gaseous RhCp(C2Me2)(CO)⁺, doublet, cation of: (2-butyne)(carbonyl)(cyclopentadienyl)rhodium by ωB97X-D3(BJ) → Hirshfeld spin population on the 2-butyne ligand 0.09, Hirshfeld Nα − Nβ for the carbonyl ligand 0.04